Q: What does LDA give for Zr2AgIn (P4mm)?
A: The density is 8.386 g cm⁻³, the ⟨dNN⟩ is 2.941 Å, the cell parameter a is 3.501 Å and the average distance from the Zr site to its 14 nearest neighbors is 3.180 Å.

Task: estimate the GGA-PBEsol result for CsMoF3 (Pm-3m).
Answer: density 6.048 g cm⁻³, ⟨dNN⟩ 2.318 Å, cell parameter a 4.282 Å and average distance from the Mo site to its 6 nearest neighbors 2.141 Å

Q: What does GGA-PBEsol give for monoclinic Bi₂Sb₂P₃Cl₃ (No. 8)?
A: The density is 5.021 g cm⁻³, the ⟨dNN⟩ is 2.517 Å, the cell parameter a is 20.97 Å, the b-axis length is 3.780 Å, the unit-cell parameter c is 7.274 Å and the ∠(a, c) of the conventional cell is 99.03 deg.

Q: What does GGA-PBEsol give for tetragonal CsKSnN₂ (No. 115)?
A: The density is 4.157 g cm⁻³, the ⟨dNN⟩ is 2.578 Å, the cell parameter a is 4.321 Å, the unit-cell parameter c is 6.819 Å and the average distance from the K site to its 4 nearest neighbors is 2.437 Å.